Simulation summary

According to r2SCAN, orthorhombic Sn₄CuNiSr₂ [Amm2] has an imaginary part of the interband dielectric function at 0.5 eV of 59, an imaginary part of the interband dielectric function at 0.75 eV of 28, an imaginary part of the interband dielectric function at 1 eV of 20, an imaginary part of the interband dielectric function at 1.25 eV of 16, an imaginary part of the interband dielectric function at 1.5 eV of 14 and an imaginary part of the interband dielectric function at 2 eV of 13.
According to r2SCAN, RhPt5 [C2/m] has an avg. spin mag. moment per Rh (own + induced) of 1.08 Bohr magnetons.